Simulation summary

hexagonal Ba-Sr-Pd-Sn compound BaSrPd4Sn2 in No. 187, Mössbauer hyperfine parameters of 119Sn by DFT-r2SCAN → isomer shift (IS) at the Sn site relative to CaSnO3 or SnO2 1.64 mm/s, quadrupole splitting (QS) at the Sn site -1.31 mm/s, tin electric field gradient (Vzz) 15.9 ×10²¹ V/m², Sn-site field-gradient asymmetry parameter 0.00
monoclinic PdSnTe3 (palladium tin telluride) in No. 12, Mössbauer hyperfine parameters of 119Sn by r2SCAN+rVV10 → isomer shift (IS) at the Sn site relative to CaSnO3 or SnO2 1.95 mm/s, quadrupole splitting (QS) at the Sn site 0.07 mm/s, tin electric field gradient (Vzz) -0.87 ×10²¹ V/m², Sn-site field-gradient asymmetry parameter 0.09
SrAuSn in C2/m, 119Sn Mössbauer spectrum by DFT-r2SCAN → isomer shift (IS) at the Sn site relative to CaSnO3 or SnO2 2.07 mm/s, quadrupole splitting (QS) at the Sn site -1.11 mm/s, tin electric field gradient (Vzz) 13.3 ×10²¹ V/m², Sn-site field-gradient asymmetry parameter 0.13
orthorhombic NiSnGe (nickel tin germanide) in No. 62, Mössbauer hyperfine parameters of 119Sn by DFT-r2SCAN → isomer shift (IS) at the Sn site relative to CaSnO3 or SnO2 1.90 mm/s, quadrupole splitting (QS) at the Sn site -0.29 mm/s, tin electric field gradient (Vzz) 3.42 ×10²¹ V/m², Sn-site field-gradient asymmetry parameter 0.31